Computed values

| Formula | Case | Method | Remark | Result |
|---|---|---|---|---|
| single gas-phase pair of neutral Li and Bi atoms | lowest-energy state found, classical scattering from the repulsive branch, as a function of c.m. collision energy | scalar-relativistic LDA | not checked against measurements | σMT(E = 100 eV) 2.45 Å²; σMT(E = 300 eV) 1.32 Å²; σMT(E = 1000 eV) 0.582 Å²; σMT(E = 3000 eV) 0.244 Å² |
| the gas-phase reaction GaI3 + HF → GaFI2 + HI | - | PBE0-D3(BJ) | - | ΔH_rxn at 298 K 53.9 kJ/mol; reaction entropy change at 298 K, 1 bar 17 J/(mol K) |
| the gas-phase dissociative electron attachment e⁻ + InMe → In + CH3⁻ | - | B2GP-PLYP-D3(BJ)//ωB97X-D3(BJ) | not checked against measurements | thermochemical threshold at 0 K 2.22 eV |
| dimerized Si(100)-(2×1) surface saturated with one H atom per dimer atom | TiI4 adsorbed, slab cell with a surface area of 1.18 nm² | r2SCAN+rVV10 | - | change in surface dipole moment per simulation cell upon adsorption (positive when its positive end faces outward) 0.00 e Å; zero-point energy correction to the adsorption energy 0.01 eV; adsorption entropy ΔS_ads at 250 °C and 1 bar, harmonic approximation -181 J/(mol K) |
| the reaction cyclo[CH2CH2CH2CH2CH2CH2CH2CH]* → cyclo[CH2CH2CH2CH2CH2CH2CHCH]* + H* on Ir(211) | - | harmonic transition-state theory on rev-vdW-DF2 | this method missed its lab check on barriers | log10(k1/s⁻¹), forward step, T = 200 °C 10.6; log10(k1/s⁻¹), forward step, T = 300 °C 11.1; log10(k1/s⁻¹), forward step, T = 400 °C 11.4; base-10 logarithm of the per-site reverse rate constant in s⁻¹ at 300 °C and unit coverages 2.7 |
| N(CH3)3 adsorbed on the Al-terminated Al3Ti(110) surface | - | detailed balance with unit sticking on rev-vdW-DF2 | this method missed its lab check on binding energies | log10(kd/s⁻¹) for desorption at 200 °C 6.6; log10(kd/s⁻¹) for desorption at 300 °C 8.3; log10(kd/s⁻¹) for desorption at 400 °C 9.4 |
| amorphous Si3N4 terminated with 4.3 F atoms and 4.3 NH groups per nm² | etch step (*N)2SiF2 + HF(g) + NH3(g) → (*N)SiF3 + *NH + NH3(g) (HF breaking the Si-N back bond, with NH3 as the proton's relay; once the site has reacted with 1 HF), cleavage of the 1.72 Å bond of the Si initially coordinated by F at 1.58 and 1.58 Å and N at 1.72 and 1.74 Å, cell area 1.16 nm² | RPBE//r2SCAN+rVV10 | r2SCAN+rVV10 missed its lab check on barriers; a higher saddle may lie on the way; its edge-sharing tetrahedra may be unusually reactive; one patch of a glass that a learned potential made; one site of one small amorphous model; the surface is metastable, as it has a lower form | barrier height relative to the separated reactants 0.40 eV; backward barrier from the surface-bound products 1.23 eV |
| transition state for gas-phase addition of H2O to MoO2Br2 to form MoO(OH)2Br2 | reaction path with 2S+1 = 1 | ωB97X-D3(BJ) | - | H···O separation in the bond undergoing cleavage 1.26 Å; MBO of the breaking H–O bond 0.39; r_Mo–O (forming bond) 2.10 Å; Mayer bond order of the forming Mo-O bond 0.67; r_H–O (forming bond) 1.18 Å; Mayer bond order of the forming H-O bond 0.51 |